Computed values

Within r2SCAN+D3(BJ), C5H5FBrN (P21/m, no. 11) (remark: doubtful) is found to have a hole effective mass m_h* harmonically averaged over directions of 2.500 m₀.

Within N12, Hf4TiMo (Amm2, no. 38) is found to have an electronic DOS in a window of about ±0.2 eV centered on the Fermi energy of 1.355 states/eV per atom.

Within HSE06 hybrid DFT, MgCdZnSe2S (P21, no. 4) is found to have a calculated E_g of 2.64 eV.

Sr2ZnPBi (Cmc21) was studied in HSE06 hybrid DFT, where its calculated direct band gap equals 0.298 eV.

Within PBE0-1/3, Cs2ZnSi (Cmcm, no. 63) is found to have a calculated direct band gap of 1.954 eV.

Co2Pt3 (C2/m, no. 12) (lattice parameters set to Co2Ni3 values) was studied in DFT (PBEsol), where its avg. NN distance r_NN equals 2.408 Å and its average distance from the Pt site to its 12 nearest neighbors equals 2.455 Å.

Sn2As2Se5 (P-3m1, no. 164) was studied in r2SCAN+D3(BJ), where its heat of formation equals -0.22 eV per atom.

Li3N (P6/mmm, no. 191) (biaxial ε_∥ = +1%, (0001) plane) was studied in DFT-LDA, where its ΔE vs. the undeformed cell equals 1.182 meV/atom and its average in-plane stress (tensile positive) equals 1.682 GPa.

Within DFT (PBEsol), CsGeO6I (P312, no. 149) is found to have an incompressibility of 58 GPa.

MgHgS2 (Cm) was studied in DFT-LDA (remark: doubtful: it includes the strain energy of another functional's geometry), where its heat of formation equals -0.89 eV per atom.

Within r2SCAN meta-GGA, FeCo9Pt2 (P3m1, no. 156) is found to have a net magnetization of 1.64 μ_B/atom.

Within DFT (PBEsol), Sr4ZnCdSi4O2S12 (P-4, no. 81) (under uniaxial strain of +1% in the [100] direction) (remark: doubtful) is found to have a hole effective mass m_h* harmonically averaged over directions of 1.170 m₀.

Within MVS, HfO2 (Pmn21, no. 31) (remark: doubtful) is found to have a hole effective mass m_h* harmonically averaged over directions of 2.955 m₀.

SrCrO2 (P4/mmm, no. 123) was studied in v2-sregTM (remark: not the ground state), where its net magnetization equals 0.74 μ_B/atom.

Hg2SO4 (P2/c, no. 13) (biaxial ε_∥ = -1.2%, (001) plane) was studied in HSE06@PBE, where its calculated direct band gap equals 4.032 eV.

LaRuC2 (Cmcm) (+3% shear strain between [001] and [100]) was studied in r2SCAN meta-GGA, where its electronic DOS in a window of about ±0.2 eV centered on the Fermi energy equals 0.505 states/eV per atom, its ΔE vs. the undeformed cell equals 4.570 meV/atom and its shear stress component equals 3.414 GPa.

Within DFT (PBEsol), TaCo4Au (F-43m, no. 216) (remark: without LO-TO splitting) is found to have a highest optical phonon frequency at Γ of 393 cm^-1.

AuTl (Pnma, no. 62) was studied in DFT (PBEsol), where its V/N equals 22.9 Å³ per atom.

Within TM, Hg2SiTe4 (P1) (remark: doubtful) is found to have an effective mass of electrons of 0.20 m₀.

Ag2CuAl5 (Cmmm, no. 65) (biaxial ε_∥ = -1.5%, (010) plane) was studied in r2SCAN meta-GGA, where its longest Al bond length in the first coordination shell equals 2.876 Å and its out-of-plane strain ε_⊥ for the (010) orientation equals 1.029 %.

Within WC, Ba2MnZn2As2O2 (I4/mmm, no. 139) (alternating spin-up and spin-down (110) planes) is found to have an electronic DOS in a window of about ±0.4 eV centered on the Fermi energy of 0.142 states/eV per atom and a maximum local spin moment of 4.154 μB.

MgSn3S4 (R-3m) was studied in DFT (PBEsol), where its incompressibility equals 64 GPa.

Within DFT (PBEsol), In6Se5 (C2/m, no. 12) is found to have a V/N of 25.5 Å³ per atom.

AgZrNO (P4/mmm, no. 123) was studied in r2SCAN meta-GGA, where its lattice constant a equals 3.339 Å, its unit-cell edge length c equals 4.415 Å, its mass per unit volume equals 7.727 g/cc, its avg. NN distance r_NN equals 2.207 Å, its minimum first-shell coordination distance d_min of N equals 2.207 Å and its longest N bond length in the first coordination shell equals 2.361 Å.

Within DFT-LDA, Ag5PdAl (P1, no. 1) (under an applied pressure of 8 GPa) is found to have an electronic DOS in a window of about ±0.2 eV centered on the Fermi energy of 0.296 states/eV per atom.

Within HSE06 hybrid DFT, CrMnO2F2 (Cmmm, no. 65) is found to have a maximum local spin moment of 3.496 μB.

Ni3AgSn2Sb (Cm, no. 8) was studied in HSE06 hybrid DFT, where its electronic DOS in a window of about ±0.2 eV centered on the Fermi energy equals 0.303 states/eV per atom, its shear modulus (VRH average) equals 39.52 GPa, its Hill-averaged Young's modulus equals 105.3 GPa, its polycrystalline Poisson's ratio ν (Hill average) equals 0.333, its aggregate compressional wave velocity V_P equals 4.215 km/s and its speed of sound (shear waves, polycrystal) equals 2.111 km/s.

Within TM, Ba2SrCu3As3 (R32) (R32 order with 58% unlike pairs) is found to have an electronic DOS in a window of about ±0.4 eV centered on the Fermi energy of 0.290 states/eV per atom.

Within r2SCAN meta-GGA, Zr4RhFe (I422) is found to have a mass per unit volume of 7.462 g/cc, an avg. NN distance r_NN of 2.751 Å, a lattice constant a of 6.361 Å, a unit-cell edge length c of 5.760 Å and an average distance from the Fe site to its 10 nearest neighbors of 2.777 Å.

Within HSE06 hybrid DFT, Pb2AlNbO6 (Fm-3m, no. 225) is found to have a V/N of 12.0 Å³ per atom.

Within DFT (PBEsol), Ta2Cr2AlC3 (P63/mmc, no. 194) is found to have a heat of formation of -0.43 eV per atom.

scheelite-type YVO4 (I41/a, no. 88) was studied in HSE06 hybrid DFT, where its calculated E_g equals 4.49 eV. Measurements on YVO4 (I41/amd) find a band gap of 3.7 eV (phosphor host, Eu activated).